Simulation summary

[r2SCAN] amorphous In-Ga-Zn oxide (In:Ga:Zn = 1:1:4), O atom (bonded to 1 Ga and 3 Zn at 1.83 to 2.39 Å), defect-free, quenched sample 5 (remark: such values missed their lab check; a learned potential made the glass; the sign means little, as η is near 1): ¹⁷O quadrupole coupling constant (C_Q) = -3.57 MHz, quadrupole asymmetry parameter η = 0.90
[LAK on r2SCAN geometries] InGaZnO₄ with an amorphous structure, O atom (bonded to 1 In, 1 Ga and 1 Zn; 3.70 Å from the defect) at interstitial H (charge +1; as a hydroxyl; nearest metals Zn at 2.6 Å, In at 2.6 Å, Ga at 2.6 Å, In at 2.7 Å and Zn at 2.8 Å) (remark: such values missed their lab check; a learned potential made the glass; includes a lasting rearrangement of the glass): ¹⁷O quadrupole coupling constant (C_Q) = 4.38 MHz
[PBEsol ΔSCF on r2SCAN+rVV10 geometries] bare, unpassivated (101) surface of the anatase polymorph of TiO₂, O atom (bonded to H and C; donating an H bond to O) of intact adsorbed CF3COOH, adsorbate coverage of 0.86 per nm² (remark: not checked against measurements): O 1s binding energy shift relative to O bonded to H and C in gas-phase CF₃COOH = -2.32 eV
[r2SCAN] hexagonal NbSi₂ [P6₂22], free-standing 1.1 nm thick (0001) film, number of atomic layers N = 5 (remark: this method missed its lab check on elements' work functions): Φ = 4.06 eV
[ωB97M-V/SMD//B3LYP-D4] Si-N cleavage reaction in silicon nitride wet etching by aqueous H₂PO₄⁻ (model cluster Si(NH₂)F₂-N(SiH₃)₂), 1 M etchant, 3 more waters treated explicitly, associative channel (remark: this method missed its lab check; rough, as its top isn't a saddle; ωB97M-V's Si-N barriers are far below those from measured etch rates): gas-phase electronic energy term in the Gibbs free energy barrier ΔG‡ at 25 °C = -89.6 kJ/mol, implicit solvation contribution to the free energy barrier at 25 °C = 59.3 kJ/mol, ZPE contribution to ΔG‡ at 25 °C = 6.5 kJ/mol, thermal enthalpy component of the free energy barrier at 25 °C = 0.2 kJ/mol, −TΔ‡S (25 °C) = 53.7 kJ/mol
[r2SCAN on HSE06 geometries] zinc blende GaP, As substituting for Ga (As_Ga), charge -1, spin 1/2, about C3v symmetry, nucleus: Ga with 4 P at 2.35 to 2.36 Å, 6.97 Å from the atom with the most spin, mean of 3 alike: net unpaired spin inside the atomic Voronoi polyhedron = 0.005 electrons
[DD-PBE0 on HSE06 geometries] zincite (OZn), Li–vacancy defect pair (Li_Zn–V_O), charge 0, spin 1/2, about Cs symmetry, nucleus: Zn with 3 O at 1.94 to 1.95 Å, with the most spin, mean of 2 alike (remark: this charge is never the stable one): ⁶⁷Zn quadrupolar coupling constant CQ = 36.9 MHz, net unpaired spin inside the atomic Voronoi polyhedron = 0.198 electrons
[r2SCAN on HSE06 geometries] β-Si3N4 [P63/m], O on N's site next to Si on N's site, charge -1, spin 1/2, on the N site with 3 Si at a mean 1.74 Å and the N site with 3 Si at a mean 1.74 Å, about C1 symmetry, nucleus: O with 2 Si at 1.59 to 1.66 Å, part of the defect, 2.54 Å from the atom with the most spin: ¹⁷O CQ = -4.43 MHz, net unpaired spin inside the atomic Voronoi polyhedron = 0.072 electrons
[r2SCAN molecular dynamics] initially bare Mo(100), then modified (added S: 15.2 per nm²), recoil ejection of S from the surface, kick along the outward normal to the S atom, which has 3 S-Mo bonds to the surface and is outermost, 0.79 nm² cell at 0 K (remark: not checked against measurements): residual outward Ek of escaped S (est., E_recoil = 6.365 eV) = 0.13 eV, residual outward Ek of escaped S (est., E_recoil = 8.638 eV) = 2.54 eV
[r2SCAN+rVV10//rev-vdW-DF2] the reaction RhCl(CO)2* → RhCl(CO)* + CO* on Rh(111) precovered with 6.0 CH3 per nm², 1.01 nm² cell (remark: the same calculation in rev-vdW-DF2 missed its lab check on clean surfaces' barriers; the barrier may be too high, as the path starts above the reactants' lowest state; the layer rearranges into a higher form than its reference, and a lower one may exist; the search may have missed a lower arrangement of the layer; any barrier to entering the layer is left out; the slab's lower magnetic state isn't used): apparent activation energy relative to the gas-phase reactant = -3.24 eV
[PBEsol] cubic Ir [Fm-3m], randomly placed Ge atoms on Ir sites, N_defects/N_sites = 12.0/100: minimum Ge–Ge nearest-neighbor distance = 2.76 Å, shortest Ge–Ir distance = 2.49 Å, minimum Ir–Ir nearest-neighbor distance = 2.60 Å
[r2SCAN] a-GaZnO (Ga:Zn = 1:5), Zn atom (with a share of the trapped electrons; neighbours O at 2.01, 2.04 and 2.05 Å; nearest metal Ga at 2.46 Å; 1.75 Å from the defect) at an O vacancy holding one H (charge -1; as H on metal; the missing O was bonded to 1 Ga and 3 Zn; nearest metals Ga at 1.6 Å, Zn at 1.7 Å, Zn at 2.1 Å, Zn at 2.2 Å and Zn at 3.0 Å) (remark: such values missed their lab check; a learned potential made the glass; it may ionize in a larger cell; metals trap two of the electrons, and in HSE06 such forms are almost never as stable as charge +1): ⁶⁷Zn NQCC (C_Q) = -16.8 MHz, quadrupole asymmetry parameter η = 0.79
[LC-ωPBE-D3(BJ)/SMD//B3LYP-D4 with no outer waters and a literature proton hydration energy] loss of H⁺ from [Ru(HSO₄)(H₂O)₅]⁺ to give [Ru(SO₄)(H₂O)₅] in water, ligand, in any protonation state: sulfate (remark: the same calculation in ωB97M-V/SMD missed its lab check; the method's mean absolute error on like measurements is 4.1 log units; a structure keeps a stray imaginary mode): dissociation constant (pKa, 25 °C) = -2.1
[r2SCAN] a-InGaO (In:Ga = 2:1), O atom (bonded to 3 In and 1 Ga at 2.13 to 2.28 Å), quenched structure 6, no defects (remark: such values missed their lab check; a learned potential made the glass): ¹⁷O quadrupole coupling constant (C_Q) = 1.65 MHz, quadrupole asymmetry parameter η = 0.58
[harmonic transition-state theory on RPBE//rev-vdW-DF2] reaction Co(tmeda)Cl2* → Co(CH3N(CH2)CH2CH2N(CH3)CH3)Cl2* + H* on Co/Si-terminated CoSi(100) precovered with 14.1 Si per nm², 1.56 nm² cell, tmeda: tetramethylethylenediamine (remark: the surface itself rearranges; may be too fast, as any rise to the separated fragments isn't counted): log10 of the reactive sticking coefficient at 300 °C = -16.7
[r2SCAN-D4//ωB97X-D3(BJ)] gas-phase dissociative ionization e⁻ + BCl2(iPr-amd) → BCl2 + iPr-amd⁺ (rearranged) + 2 e⁻, iPr-amd: N,N'-diisopropylacetamidinato (remark: not checked against measurements): Eth (thermochemical, 0 K) = 10.68 eV